Ba2SrCaS4 (space group P2/m), +2.25% uniaxial strain along [100], other dimensions held | PET-OMAD-S (machine-learned potential) (remark: without LO-TO splitting) | highest Γ-point phonon frequency: 239 cm^-1